Computed values

Q: What does PET-OMat-S (machine-learned potential) give for the (100) surface of Y5CS5 in C2/m (11.5 Å film)?
A: The E_surf is 1.2 J m-2.